Within WC, Fe₆Co₂Pt₃Ni [Amm2, #38] is found to have a density of states N(E) averaged over approximately E_F ± 0.4 eV of 0.958 states/eV per atom, a spin polarisation of the electronic states near the Fermi level of -37.17 % and a maximum local spin moment of 2.769 Bohr magnetons.

InB₅P₃Sb₃ [P3m1, #156] was studied in WC, where its density of states N(E) averaged over approximately E_F ± 0.4 eV equals 0.150 states/eV per atom.

CoAu₃In₃Sn [Pmm2, #25] (spin-restricted) was studied in optPBE-vdW, where its density of states N(E) averaged over approximately E_F ± 0.4 eV equals 0.580 states/eV per atom.

Within BLYP, Ti7W6O30 [P3] is found to have a density of states N(E) averaged over approximately E_F ± 0.4 eV of 0.252 states/eV per atom.